(10-10) IrGa2 surface (P-62m), film thickness 18.4 Å / LDA / density of states within about 0.2 eV of the Fermi level: 0.390 states/eV per atom
ZrIrPtZn (I-4m2), (100) surface, 8.2 Å film / BLYP / density of states within about 0.2 eV of the Fermi level: 0.627 states/eV per atom
Ti2MoMn3 (P4/mmm) / WC / density of states within about 0.2 eV of the Fermi level: 0.786 states/eV per atom / largest spin moment on one atom: 0.074 μB
Pt2Au (P-3m1) / SG4 / density of states within about 0.2 eV of the Fermi level: 1.185 states/eV per atom / mean Fermi velocity: 4.158 10⁵ m/s
(10-10) Ti2NbAl3 surface (P-3m1), film thickness 7.8 Å / PBEsol / density of states within about 0.2 eV of the Fermi level: 0.906 states/eV per atom
(110) ordered Ba0.5Sr0.25Ca0.25 surface (P4mm), film thickness 16.9 Å / PBEsol / density of states within about 0.2 eV of the Fermi level: 1.463 states/eV per atom
(11-20) NbAu2Ag surface (R3m), film thickness 8.7 Å / r²SCAN / density of states within about 0.2 eV of the Fermi level: 0.598 states/eV per atom
(100) TlSe-type In0.5Ga0.5Se surface (I4/mcm), film thickness 12.2 Å / PBEsol / density of states within about 0.2 eV of the Fermi level: 0.165 states/eV per atom